In2PSb in P-3m1 was studied in HSE06 hybrid DFT (remark: doubtful: it includes the strain energy of another functional's geometry), where its ΔHf equals -0.01 eV atom⁻¹.

As measured, SiO2 (α-quartz, P3121) has a formation enthalpy of -911 kJ/mol (298 K). keatite (SiO2) in P43212 was studied in revTPSS (remark: doubtful: it includes the strain energy of another functional's geometry), where its ΔHf equals -2.82 eV atom⁻¹.

Within WC, Sc2RhPd in P4/mmm (remark: doubtful: it includes the strain energy of another functional's geometry) is found to have a ΔHf of -0.96 eV atom⁻¹.

Within HSE06 hybrid DFT, Pb3TiO5 in P21 is found to have a ΔHf of -1.78 eV atom⁻¹.

Within PET-OMat-S (machine-learned potential), TaSiC2 in Cm is found to have a ΔHf of 0.03 eV atom⁻¹.

Ta4Te7S in Pm was studied in rev-vdW-DF2, where its ΔHf equals -0.44 eV atom⁻¹.

Ti3NbNi4 in I4mm was studied in HSE06 hybrid DFT, where its ΔHf equals -0.26 eV atom⁻¹.

Experiment gives Ni3Ge (Pm-3m) a formation enthalpy of -0.303 eV/atom. L12 Ni3Ge was studied in SevenNet-l3i5 (machine-learned potential), where its ΔHf equals -0.28 eV atom⁻¹.

GeSb3 in R-3m was studied in r²SCAN+SOC, where its ΔHf equals 0.11 eV atom⁻¹.

Sc4PdIn3 in P4/mmm was studied in SevenNet-l3i5 (machine-learned potential), where its ΔHf equals -0.57 eV atom⁻¹.

Within optB88-vdW, SrAlGa5 in P4mm (remark: doubtful: it includes the strain energy of another functional's geometry) is found to have a ΔHf of -0.26 eV atom⁻¹.

Within PET-OMat-S (machine-learned potential), Ta4Ir5Zn in P4/mmm is found to have a ΔHf of -0.54 eV atom⁻¹.

Within r²SCAN+D4, In2Al5P2As5 in R3m (remark: doubtful: it includes the strain energy of another functional's geometry) is found to have a ΔHf of -0.54 eV atom⁻¹.

Within PET-OMAD-S (machine-learned potential), La2YSb2 in P4/mbm is found to have a ΔHf of -1.03 eV atom⁻¹.

Within r2SCAN meta-GGA, Sr3SiO in Pnma is found to have a ΔHf of -1.50 eV atom⁻¹.

As measured, Ga2O3 (C2/m) has a formation enthalpy of -1083.3 kJ/mol (298 K). gallia (Ga2O3) in Pbcn was studied in DFT (PBEsol), where its ΔHf equals -1.88 eV atom⁻¹.